Calculated properties

DD-PBE0 on HSE06 geometries gives an Al dopant on a Si site neighboring a Mg dopant on a Si site in 4H-SiC (4H polytype, charge 0, spin 3/2, on the hexagonal site of Si and the quasi-cubic site of Si, about Cs symmetry, nucleus: C with 3 Si at 1.86 Å and 1 Mg at 2.13 Å, 3.42 Å from the atom with the most spin, mean of 2 alike) a carbon-13 contact hyperfine coupling of 10.8 MHz, an axial component b of the carbon-13 hyperfine tensor (A∥ = a + 2b) of 12.8 MHz and a Voronoi spin population of the atom of 0.413 electrons.
HISS gives an N dangling bond bonded to two Si and one Ga, close to the interface of Si3N4 on polar GaN faces (1.3 Å inside the a-Si3N4 layer, measured from interface 1 with the Ga-face (0001) of GaN) (remark: one site in one model; the carrier is trapped on other atoms nearby; involves a charge at which the stack's own anions bond to each other; the same calculation in HSE06 missed its lab check) a thermodynamic charge-state transition energy (+1/0) from the valence band top of GaN of 1.17 eV.
rev-vdW-DF2 gives an ordered monolayer of the thiol C6H6S (R-SH → RS* + ½ H2, R = phenyl) on pristine Al(111) (Γ = 4.84 molecules nm⁻², 2/cell) (remark: not checked against measurements; a thicker slab binds a little more weakly) an energy of reaction per attached molecule starting from the unfunctionalised substrate and the gas (negative if downhill) of -1.30 eV and a grafting energy per unit area from the vapour onto the ungrafted surface (negative = favourable) of -6.3 eV/nm².
HSE06 gives Si_Al + H near the interface of amorphous Al2O3 on amorphous InGaZnO4 (0.9 Å from interface 1 on the amorphous Al2O3 side) (remark: one site in one model; the passivant doesn't stay bonded at the defect; not checked against measurements) an Eb (positive if bound) vs. interstitial H 5.2 Å into amorphous Al2O3, EF at the valence band maximum of amorphous InGaZnO4 of 0.38 eV and a H binding energy relative to interstitial H 5.2 Å into a-Al2O3, positive if bound, EF at the CBM of a-InGaZnO4 of 0.38 eV.
a mean-field microkinetic model on RPBE//rev-vdW-DF2 (worse than guessing on published processes) gives the thermal MoSi2 ALD cycle MoF5/purge/SiH3CH3/purge on Si-terminated hex-MoSi2(10-11) (doses: 10 Pa for 2 s then 100 Pa for 10 s, with 5 s purges) (remark: this model missed its lab check; saturation is unsure, as dense layers rebuild the surface; no growth of MoSi2; that may be false, as this functional puts deposition too far uphill) a net growth per cycle (GPC) of Mo at 100 °C of 0.00 atoms/nm², a net growth per cycle (GPC) of Si at 100 °C of 0.00 atoms/nm², a net growth per cycle (GPC) of Mo at 200 °C of 0.0053 atoms/nm², a net growth per cycle (GPC) of Si at 200 °C of -0.0078 atoms/nm², a net growth per cycle (GPC) of Mo at 300 °C of 0.00 atoms/nm² and a net growth per cycle (GPC) of Si at 300 °C of 0.00 atoms/nm².
r2SCAN predicts that substitutional Cl on the O site in amorphous In-Zn-O (In:Zn = 1:1) (fourfold O site in the pristine host, with Zn at 1.93 Å and In at 2.11, 2.13 and 2.62 Å) (remark: a learned potential made the glass; not checked against measurements; one site in one model; includes a lasting rearrangement of the glass) has a Fermi level, counted upwards from the conduction band minimum, at which the ion takes two electrons and parts into a neutral O vacancy and a distant ion (charge +1) of 0.93 eV.
ωB97M-V//ωB97X-D3(BJ) predicts that the gas-phase dissociative ionization e⁻ + BMe(NMe2)2 → BMe(NMe2) + NMe2⁺ (rearranged) + 2 e⁻ (remark: not checked against measurements) has a thermochemical reaction threshold ΔE(0 K) of 10.47 eV.
PBEsol ΔSCF on r2SCAN+rVV10 geometries gives an N atom (in C6H18HfN3; bonded to 2 C and Hf, and to Ti of the surface; one of 2 alike) of reacted HfCp(NMe2)3 (split into C6H18HfN3 (on Si and Ti) and C5H5 (on Ti)) on TiSi2(001) (Strukturbericht C54, clean surface) (0.64 nm⁻² coverage) (remark: its lab check passed, but had no case like this; the thin slab distorts; the surface is metastable, as it has a lower form; other products may be lower) an EB(N 1s) (EF = 0, calibrated to one experimental line) of 398.53 eV.
rev-vdW-DF2 predicts that an ordered monolayer of the phosphonic acid C7H9O3P (R-PO(OH)2 → RPO3H* + ½ H2, R = benzyl) on pristine Ta(110) (Γ = 3.72 molecules nm⁻², 2/cell) (remark: this kind of calculation missed its lab check) has a monolayer thickness (top atom of the uncoated surface to top atom of the molecules, excluding H) of 7.3 Å.
TASK predicts that a Ge vacancy near the interface of pseudomorphic Si on Si0.75Ge0.25(001) (7.5 Å into the Si0.75Ge0.25 from interface 1, at a site bonded to 2 Ge + 2 Si) (remark: one site in one model; shallow levels aren't counted; a nearby site is lower; a lower state of another sort isn't counted; includes a wider rearrangement of the stack) has a stable charge state q at EF = EV (Si0.75Ge0.25) of 0.00 e and a stable charge state at the CBM of Si0.75Ge0.25 of -2 e.
r2SCAN ΔSCF on r2SCAN+rVV10 geometries predicts that a C atom (bonded to H, 2 C and Ga; one of 3 alike) of intact adsorbed Ga(iPr)3 on low-cristobalite SiO2 (101) facet terminated by single silanols at 4.9/nm² (0.61 nm⁻² coverage) (remark: its lab check passed, but had no case like this) has a C 1s binding energy (referenced to the vacuum level of the adsorbate-free surface, calibrated to one measured line) of 288.78 eV.
r2SCAN gives a free-standing (111) slab, 2.97 nm thick, of TaC [Fm-3m] (23 atomic planes, top and bottom surfaces terminated by tantalum) (remark: this method missed its lab check on elements' work functions) a work function of 4.84 eV.
r2SCAN predicts that an O atom (bonded to 2 In and 2 Zn; 3.89 Å from the defect) at interstitial H (charge +1; as a hydroxyl; nearest metals Zn at 2.3 Å, Zn at 2.4 Å, Zn at 2.5 Å, Zn at 2.6 Å and Zn at 3.1 Å) in amorphous In-Zn oxide (In:Zn = 1:5) (remark: such values missed their lab check; a learned potential made the glass) has a ¹⁷O quadrupole coupling C_Q (eQV_zz/h) of 2.31 MHz and a ηQ of 0.05.
r2SCAN gives a Mg dopant on a Sc site neighboring an O vacancy in cubic Sc2O3 [Ia-3] (charge q = -1, host site Sc (CN 6, d(Sc–O) = 2.12 Å)) (remark: leaves out electrons in basins with no nucleus) an average net Bader charge of 2 oxygen atoms at a distance of 2.2 Å from the defect centre of -1.44 e, an average net Bader charge of 2 oxygen atoms at a distance of 2.5 Å from the defect centre of -1.42 e, a net Bader charge of one scandium atom located 2.5 Å from the center of the defect, for the lower-valued of 2 kinds of site there of 1.70 e, a Bader charge of one Sc atom 2.5 Å from the defect center (higher value of the 2 types at that distance) of 1.82 e, an atoms-in-molecules (AIM) charge of one scandium atom 2.8 Å from the defect's center of 1.76 e and an average net Bader charge of 2 oxygen atoms at a distance of 3.2 Å from the defect centre of -1.40 e.
PBE0-D3(BJ) on r2SCAN+rVV10 geometries gives the reaction Hf-O + HCl → Hf-Cl + H-O of one molecule with one Hf-O bond in glassy HfAl2O5 (one reaction site selected for a low transition state, bond length 2.3 Å, 7 O on the attacked Hf, 2 Al and 1 Hf on the leaving O, angles to that bond at O of 99° and 128°) (remark: the same calculation in r2SCAN+rVV10 missed its lab check on reaction energies; a learned potential made the glass; other bonds change too; the search is unsure in glasses with a metal; the molecule falls apart with no barrier; the attacked bond doesn't fully break; includes a lasting rearrangement of the glass) a ΔE_rxn (vs. free molecule + empty glass, negative = favourable) of -0.41 eV.
PBEsol ΔSCF on r2SCAN+rVV10 geometries gives an O atom (bonded to H and C; donating an H bond to O) of intact adsorbed hexafluoroacetylacetone (enol) on pristine Pt(111) (0.94 nm⁻² coverage) (remark: not checked against measurements) a core-level O 1s binding-energy shift (relative to O bonded to H and C in gaseous Hhfac, after adding the adsorbate-free surface's work function) of -2.56 eV.